We ran BEEF-vdW on rescaled rev-vdW-DF2 geometries on subsurface N_i in CuAl2(001) (θ phase, Al termination) (1.4 × 10¹⁴ N atoms/cm², most stable position in the 2.15–5 Å depth range) (remark: the same calculation in rev-vdW-DF2 missed its lab check on pure metals) and found that its E_abs(N) vs. NH3(g) − 3/2 H2(g) (exothermic if < 0) is 0.00 eV and its relative energy vs. surface N is 0.50 eV.
We ran rev-vdW-DF2 on interstitially dissolved N in the subsurface region of NiSi(111) terminated by Ni and Si (axes b < a < c, 1.3 N atoms/nm², most stable site up to 2.15 Å deep) (remark: this method missed its lab check on pure metals) and found that its E_abs(N) vs. NH3(g) − 3/2 H2(g) (exothermic if < 0) is 1.71 eV and its relative energy vs. surface N is 1.58 eV.
We ran BEEF-vdW on rescaled rev-vdW-DF2 geometries on interstitially dissolved Si in the subsurface region of NiAl(110) terminated by Al and Ni (1.4 × 10¹⁴ Si atoms/cm², most stable position in the 2.15–4.3 Å depth range) (remark: the same calculation in rev-vdW-DF2 missed its lab check on pure metals; metastable, as a structure with a displaced host atom lies over 1 eV lower) and found that its absorption energy (Si taken from solid Si, negative if exothermic) is 4.16 eV and its relative energy vs. surface Si is 3.81 eV.
When subsurface interstitial N under the Rh(110) surface (1.6 N atoms/nm², most stable site up to 2.15 Å deep) is calculated with BEEF-vdW on rescaled rev-vdW-DF2 geometries (remark: the same calculation in rev-vdW-DF2 missed its lab check on pure metals), the E_abs(N) vs. NH3(g) − 3/2 H2(g) (exothermic if < 0) is 1.60 eV and the relative energy vs. surface N is 0.84 eV.
When interstitial N in the Ta(110) subsurface (1.6 × 10¹⁴ N atoms/cm², most stable position in the 2.15–4.3 Å depth range) is calculated with r2SCAN+rVV10 on rescaled rev-vdW-DF2 geometries (remark: the same calculation in rev-vdW-DF2 missed its lab check on pure metals), the E_abs(N) vs. NH3(g) − 3/2 H2(g) (exothermic if < 0) is -2.02 eV and the relative energy vs. surface N is 0.31 eV.
When fluorine interstitial in the subsurface region of CoSi2(111) (Si-terminated) (2.0 × 10¹⁴ F atoms/cm², most stable position in the 2.58–5.16 Å depth range) is calculated with RPBE on rescaled rev-vdW-DF2 geometries (remark: the same calculation in rev-vdW-DF2 missed its lab check on pure metals; the thin clean slab is slightly more stable with its upper planes slid), the E_abs of F (gas ref. HF − 0.5 H2, exothermic negative) is 2.95 eV and the relative energy vs. surface F is 3.95 eV.
When subsurface interstitial O under the Si-terminated IrSi(011) surface (axes b < a < c, 1.3 O atoms/nm², most stable site 2.15 to 4.3 Å deep) is calculated with rev-vdW-DF2 (remark: this method missed its lab check on pure metals; a whole plane shifted sideways, so it may depend on the slab's size), the O absorption energy relative to H2O(g) − H2(g) (negative if exothermic) is 2.14 eV and the relative energy vs. surface O is 2.09 eV.
We ran BEEF-vdW on rescaled rev-vdW-DF2 geometries on interstitial B in the Al(111) subsurface (2.0 × 10¹⁴ B atoms/cm², most stable position down to a depth of 2.15 Å) (remark: the same calculation in rev-vdW-DF2 missed its lab check on pure metals) and found that its E_abs(B) vs. BH3(g) − 3/2 H2(g) (exothermic if < 0) is 0.28 eV.